DFT results

Q: What does ωB97M-V//ωB97X-D3(BJ) give for the Cl⁻ + BCl2(OH2) dissociation channel of the weakly bound gas-phase adduct BCl3(OH2)⁻ (remark: not checked against measurements)?
A: The fragmentation energy at 0 K is 2.41 eV.

Q: What does ωB97M-V//ωB97X-D3(BJ) give for the gas-phase dissociation GeMe2Cl⁻ → GeMeCl⁻ + CH3 (remark: not checked against measurements)?
A: The fragmentation energy at 0 K is 2.74 eV.